DFT results

| Crystal | Case | Theory | Remark | Result |
|---|---|---|---|---|
| ZnO (space group P63mc) with 2.08% Ga occupancy of the Zn sites (8.8×10²⁰ Ga atoms per cm³) | neutral dopants in a periodic supercell, undoped r2SCAN lattice parameters, without SOC | LAK on r2SCAN geometries | the same calculation in HSE06 missed its lab check | Burstein–Moss shift ΔEBM (undoped host, rigid bands, same electron concentration) 1.140 eV; m*_opt (undoped host, rigid bands, same electron concentration) 0.438 m0; unscreened plasmon energy of the undoped host at matched electron density in the rigid-band approximation (RBA) 1.67 eV |
| InAs (F-43m) at a substitutional Se doping level of 2.8×10²⁰ cm⁻³ (As-site dopant fraction x = 1.56%) | periodically repeated neutral impurity, at the pure host's r2SCAN+rVV10 lattice constants, SOC not included | DFT-r2SCAN | the same calculation in HSE06 missed its lab check; the sampled k-points may miss some valleys | increase in the absorption threshold energy on adding the same number of electrons to the undoped host in jellium 1.287 eV; optical effective mass of the undoped host with the same number of electrons added in a jellium background 0.233 m0; unscreened plasma energy Ep of the undoped host with an equal conduction-electron density on a uniform positive background 1.28 eV |
| InAs (F-43m) at a substitutional Te doping level of 6.6×10²⁰ cm⁻³ (As-site dopant fraction x = 3.7%) | periodically repeated neutral impurity, at the pure host's r2SCAN+rVV10 lattice constants, SOC not included | HSE06 on r2SCAN geometries | this method missed its lab check; the sampled k-points may miss some valleys | increase in the absorption threshold energy on adding the same number of electrons to the undoped host in jellium 1.487 eV; optical effective mass of the undoped host with the same number of electrons added in a jellium background 0.231 m0; unscreened plasma energy Ep of the undoped host with an equal conduction-electron density on a uniform positive background 1.98 eV |
| InP (F-43m) with S on 3.7% of the P sites (7.3×10²⁰ cm⁻³) | periodic array of neutral dopants, at the undoped r2SCAN+rVV10 lattice, no spin-orbit coupling | DFT-r2SCAN | the same calculation in HSE06 missed its lab check | Burstein–Moss shift ΔEBM (undoped host, rigid bands, same electron concentration) 1.036 eV; m*_opt (undoped host, rigid bands, same electron concentration) 0.276 m0; unscreened plasmon energy of the undoped host at matched electron density in the rigid-band approximation (RBA) 1.90 eV |
| P63mc phase of ZnO incorporating 1.2×10²¹ Hf atoms per cm³ in place of 2.78% of its Zn atoms | neutral dopants in a periodic supercell, undoped r2SCAN lattice parameters, without SOC | HSE06 on r2SCAN geometries | this method missed its lab check | Burstein–Moss shift ΔEBM (undoped host, rigid bands, same electron concentration) 1.887 eV; m*_opt (undoped host, rigid bands, same electron concentration) 0.533 m0; unscreened plasmon energy of the undoped host at matched electron density in the rigid-band approximation (RBA) 2.47 eV |
| P63mc phase of ZnO incorporating 2.6×10²¹ F atoms per cm³ in place of 6.25% of its O atoms | neutral dopants in a periodic supercell, undoped r2SCAN lattice parameters, without SOC | LAK on r2SCAN geometries | the same calculation in HSE06 missed its lab check | Burstein–Moss shift ΔEBM (undoped host, rigid bands, same electron concentration) 1.965 eV; m*_opt (undoped host, rigid bands, same electron concentration) 0.579 m0; unscreened plasmon energy of the undoped host at matched electron density in the rigid-band approximation (RBA) 2.51 eV |
| InGaZnO4 (R3m) with W on 25% of the Ga sites (3.1×10²¹ cm⁻³) | crystal with Ga and Zn in separate layers, periodic array of neutral dopants, at the undoped r2SCAN lattice, site symmetry m, no spin-orbit coupling | TASK on r2SCAN geometries | the same calculation in HSE06 missed its lab check; another form is close in energy, and other methods may prefer it; dopant states pin the Fermi level, so the carrier count is an estimate | Burstein–Moss shift ΔEBM (undoped host, rigid bands, same electron concentration) 0.721 eV; m*_opt (undoped host, rigid bands, same electron concentration) 0.369 m0; unscreened plasmon energy of the undoped host at matched electron density in the rigid-band approximation (RBA) 1.35 eV |
| Si-doped InGaZnO4 (R3m, 25% of Ga sites substituted, 3.1×10²¹ cm⁻³) | periodically doped crystal, Ga and Zn segregated by layer, neutral dopants, cell held at the pristine r2SCAN size and shape, no spin-orbit interaction | LAK on r2SCAN geometries | the same calculation in HSE06 missed its lab check | Burstein–Moss shift ΔEBM (undoped host, rigid bands, same electron concentration) 1.960 eV; m*_opt (undoped host, rigid bands, same electron concentration) 0.646 m0; unscreened plasmon energy of the undoped host at matched electron density in the rigid-band approximation (RBA) 2.56 eV |
| GaN (space group P63mc) with 2.08% Zn occupancy of the Ga sites (9.2×10²⁰ Zn atoms per cm³) | neutral dopants in a periodic supercell, undoped r2SCAN lattice parameters, without SOC | TASK on r2SCAN geometries | the same calculation in HSE06 missed its lab check | optical band gap widening 0.139 eV; m*_opt (holes) 1.59 m0; unscreened plasma energy ħω_p 0.892 eV |
| InAs (F-43m) with S on 1.56% of the As sites (2.8×10²⁰ cm⁻³) | periodic array of neutral dopants, at the undoped r2SCAN+rVV10 lattice, no spin-orbit coupling | DFT-r2SCAN | the same calculation in HSE06 missed its lab check | Burstein–Moss shift ΔEBM (undoped host, rigid bands, same electron concentration) 1.291 eV; m*_opt (undoped host, rigid bands, same electron concentration) 0.233 m0; unscreened plasmon energy of the undoped host at matched electron density in the rigid-band approximation (RBA) 1.28 eV |
| GaAs (F-43m) with C on 3.7% of the As sites (8.1×10²⁰ cm⁻³) | periodic array of neutral dopants, at the undoped r2SCAN lattice, no spin-orbit coupling | HSE06 on r2SCAN geometries | this method missed its lab check | Burstein–Moss shift of the undoped host at the same hole concentration in the rigid-band approximation 0.480 eV; optical effective mass of the undoped host at the same hole concentration in the rigid-band approximation 0.408 m0; unscreened Drude plasma frequency of the pure host with equivalent rigid-band hole doping 1.66 eV |
| β-phase Ga2O3 (C2/m) at a doping level of 1.6×10²¹ cm⁻³ (I substituting for 2.78% of the O atoms) | periodic array of neutral dopants, site beside 3 Ga (1 of them tetrahedral), at the undoped r2SCAN lattice, no spin-orbit coupling | TASK on r2SCAN geometries | the same calculation in HSE06 missed its lab check; forms that distort the whole host were lower | Burstein–Moss shift ΔEBM (undoped host, rigid bands, same electron concentration) 1.293 eV; m*_opt (undoped host, rigid bands, same electron concentration) 0.492 m0; unscreened plasmon energy of the undoped host at matched electron density in the rigid-band approximation (RBA) 2.11 eV |
| Fd-3m Ge_(1−x)Al_x with x = 0.463% (2.0×10²⁰ substitutional Al atoms per cm³) | periodic dopants in charge state q = 0, undoped lattice parameters from r2SCAN, w/o SOC, CB edge taken as Ec(L) | LAK on r2SCAN geometries | the same calculation in HSE06 missed its lab check | Burstein–Moss shift of the undoped host at the same hole concentration in the rigid-band approximation 0.282 eV; optical effective mass of the undoped host at the same hole concentration in the rigid-band approximation 0.268 m0; unscreened Drude plasma frequency of the pure host with equivalent rigid-band hole doping 1.02 eV |
| InP (F-43m) at a substitutional Be doping level of 3.1×10²⁰ cm⁻³ (In-site dopant fraction x = 1.56%) | periodically repeated neutral impurity, at the pure host's r2SCAN+rVV10 lattice constants, SOC not included | TASK on r2SCAN geometries | the same calculation in HSE06 missed its lab check | optical band gap widening 0.207 eV; m*_opt (holes) 0.496 m0; unscreened plasma energy ħω_p 0.923 eV |
| InGaZnO4 (R3m) with Si on 11.1% of the Zn sites (1.4×10²¹ cm⁻³) | crystal with Ga and Zn in separate layers, periodic array of neutral dopants, at the undoped r2SCAN lattice, no spin-orbit coupling | LAK on r2SCAN geometries | the same calculation in HSE06 missed its lab check | Burstein–Moss shift ΔEBM (undoped host, rigid bands, same electron concentration) 1.854 eV; m*_opt (undoped host, rigid bands, same electron concentration) 0.627 m0; unscreened plasmon energy of the undoped host at matched electron density in the rigid-band approximation (RBA) 2.45 eV |
| ZnO (P63mc) with Si on 2.08% of the Zn sites (8.8×10²⁰ cm⁻³) | periodic array of neutral dopants, at the undoped r2SCAN lattice, no spin-orbit coupling | TASK on r2SCAN geometries | the same calculation in HSE06 missed its lab check | Burstein–Moss shift ΔEBM (undoped host, rigid bands, same electron concentration) 1.584 eV; m*_opt (undoped host, rigid bands, same electron concentration) 0.506 m0; unscreened plasmon energy of the undoped host at matched electron density in the rigid-band approximation (RBA) 2.19 eV |
| InGaZnO4 (R3m) with H on 2.78% of the O sites (1.4×10²¹ cm⁻³) | crystal with Ga and Zn in separate layers, periodic array of neutral dopants, site beside 1 Ga and 3 Zn, at the undoped r2SCAN lattice, site symmetry m, no spin-orbit coupling | LAK on r2SCAN geometries | the same calculation in HSE06 missed its lab check | Burstein–Moss shift ΔEBM (undoped host, rigid bands, same electron concentration) 1.323 eV; m*_opt (undoped host, rigid bands, same electron concentration) 0.466 m0; unscreened plasmon energy of the undoped host at matched electron density in the rigid-band approximation (RBA) 2.01 eV |
| Ce-doped InGaZnO4 (R3m, 25% of In sites substituted, 3.1×10²¹ cm⁻³) | periodically doped crystal, Ga and Zn segregated by layer, neutral dopants, cell held at the pristine r2SCAN size and shape, no spin-orbit interaction | DFT-r2SCAN | the same calculation in HSE06 missed its lab check; dopant states pin the Fermi level, so the carrier count is an estimate | Burstein–Moss shift ΔEBM (undoped host, rigid bands, same electron concentration) 0.921 eV; m*_opt (undoped host, rigid bands, same electron concentration) 0.375 m0; unscreened plasmon energy of the undoped host at matched electron density in the rigid-band approximation (RBA) 1.54 eV |
| Sn-doped InGaZnO4 (R3m, 25% of In sites substituted, 3.1×10²¹ cm⁻³) | periodically doped crystal, Ga and Zn segregated by layer, neutral dopants, cell held at the pristine r2SCAN size and shape, no spin-orbit interaction | DFT-r2SCAN | the same calculation in HSE06 missed its lab check | Burstein–Moss shift ΔEBM (undoped host, rigid bands, same electron concentration) 1.984 eV; m*_opt (undoped host, rigid bands, same electron concentration) 0.659 m0; unscreened plasmon energy of the undoped host at matched electron density in the rigid-band approximation (RBA) 2.53 eV |
| F-43m GaAs with [C_As] = 1.4×10²¹ cm⁻³ (6.25% of As sites) | neutral dopants in a periodic supercell, undoped r2SCAN lattice parameters, without SOC | DFT-r2SCAN | the same calculation in HSE06 missed its lab check | optical band gap widening 0.379 eV; m*_opt (holes) 0.455 m0; unscreened plasma energy ħω_p 2.04 eV |
| InGaZnO4 (R3m) with Al on 6.25% of the Zn sites (7.7×10²⁰ cm⁻³) | crystal with Ga and Zn in separate layers, periodic array of neutral dopants, at the undoped r2SCAN lattice, no spin-orbit coupling | TASK on r2SCAN geometries | the same calculation in HSE06 missed its lab check | Burstein–Moss shift ΔEBM (undoped host, rigid bands, same electron concentration) 0.922 eV; m*_opt (undoped host, rigid bands, same electron concentration) 0.402 m0; unscreened plasmon energy of the undoped host at matched electron density in the rigid-band approximation (RBA) 1.62 eV |
| InP (F-43m) at a substitutional S doping level of 3.1×10²⁰ cm⁻³ (P-site dopant fraction x = 1.56%) | periodically repeated neutral impurity, at the pure host's r2SCAN+rVV10 lattice constants, SOC not included | LAK on r2SCAN geometries | the same calculation in HSE06 missed its lab check | Burstein–Moss shift ΔEBM (undoped host, rigid bands, same electron concentration) 0.810 eV; m*_opt (undoped host, rigid bands, same electron concentration) 0.280 m0; unscreened plasmon energy of the undoped host at matched electron density in the rigid-band approximation (RBA) 1.23 eV |
| Fd-3m Ge_(1−x)Ga_x with x = 1.56% (6.8×10²⁰ substitutional Ga atoms per cm³) | periodic dopants in charge state q = 0, undoped lattice parameters from r2SCAN, w/o SOC, CB edge taken as Ec(L) | TASK on r2SCAN geometries | the same calculation in HSE06 missed its lab check | optical band gap widening 0.637 eV; m*_opt (holes) 0.267 m0; unscreened plasma energy ħω_p 1.88 eV |
| F-43m GaAs with [Cd_Ga] = 1.4×10²¹ cm⁻³ (6.25% of Ga sites) | neutral dopants in a periodic supercell, undoped r2SCAN lattice parameters, without SOC | DFT-r2SCAN | the same calculation in HSE06 missed its lab check | Burstein–Moss shift of the undoped host at the same hole concentration in the rigid-band approximation 0.641 eV; optical effective mass of the undoped host at the same hole concentration in the rigid-band approximation 0.435 m0; unscreened Drude plasma frequency of the pure host with equivalent rigid-band hole doping 2.09 eV |